Computed values

corundum-type Rh$_2$O$_3$; DFT-r2SCAN; atomic volume: 10.6 Å3/atom
Bi4 Nb6 Ni1 Te10 (space group I$\bar{4}$3m); r2SCAN+rVV10; D$_{calc}$: 9.11 g/cc; atomization energy per atom: 4.18 eV/atom
Ni3 Pd1 Si4 (space group P2$_1$/m); DFT-r2SCAN; electron-phonon resistivity at 300 K: 14.1 μΩ-cm
Pt3 Se2 Te1 (space group P$\bar{3}$m1); rev-vdW-DF2; heat of formation: -0.27 eV/atom
As1 Au2 Sb1 Te2 (space group P1); r2SCAN+rVV10; κ-weighted median phonon MFP (r2SCAN, BTE, 300 K): 37.6 nm; 4ph scattering rate Γ$_{4ph}$ normalised by the total rate for heat-carrying modes at 300 K (BTE with r2SCAN force constants): 13.0 %
H5 La1 Ni1 Sr1 (space group P2$_1$/c); DFT-r2SCAN; D$_{calc}$: 4.48 g/cc; formation energy ΔE$_{cp}$ relative to the most competing phases: 52 meV per atom; atomization energy per atom: 3.30 eV/atom
TiVRe2 (space group Fm-3m); DFT-r2SCAN; heat of formation: -0.45 eV/atom
Ga3 In2 O7 (space group C2/m); DFT-r2SCAN; atomic volume: 11.8 Å3/atom
O10 Po2 Ti3 (space group Pbcn); DFT-HSE06; electronic part of the relative permittivity (ε$_{el}$): 6.34; lowest optical phonon frequency ω$_{opt}$(Γ): 29 cm^-1; highest phonon frequency at Γ with the non-analytical term correction: 874 cm^-1
Ru1 Se1 Te1 (space group P2$_1$3); Meep, on r2SCAN+rVV10 with the gap of HSE06; wire-grid extinction ratio (ER) at λ = 365 nm: 50.6 dB; wire-grid polarizer transmittance at 365 nm: 52 %
Al1 Li1 Si1 Te4(001) slab (space group Pm), differently terminated; r2SCAN+rVV10 (remark: may be polar); E$_{surf}$: 0.37 J m-2
Os1 Ru1 W1 (space group Ama2); DFT-r2SCAN; atomic volume: 14.5 Å3/atom
Cu2 Si1 Te3 (space group Cc); DFT-HSE06; calculated lowest direct bandgap: 1.06 eV; D$_{calc}$: 5.66 g/cc; formation energy ΔE$_{cp}$ relative to the most competing phases: -5 meV per atom [observed: Cu2 Si1 Te3 (cubic): density 5.47 g/cm³ (possibly tetragonal)]
Ag3 Au2 Sb1 (space group P$\bar{6}$2m); r2SCAN+rVV10; current spin polarization (I$_{maj}$ − I$_{min}$)/(I$_{maj}$ + I$_{min}$): 0.00 %; RMS Fermi velocity v$_F$,rms: 9.60 10⁵ m/s; minimum plasma frequency over all directions: 6.26 eV; resistivity–MFP product: 11.9 10⁻¹⁶ Ω m²; ρ$_{0λ}$ along the optimal transport axis: 11.4 10⁻¹⁶ Ω m²; ρ$_{0λ}$ along the worst transport axis: 12.1 10⁻¹⁶ Ω m²
Ba5SrO6 (space group Cmmm); DFT-HSE06; atomic volume: 20.5 Å3/atom
ScNb2MoC3H (space group R3m); DFT-r2SCAN; D$_{calc}$: 6.76 g/cc; atomization energy per atom: 6.48 eV/atom; electronic DOS g(E$_F$): 0.345 per eV per atom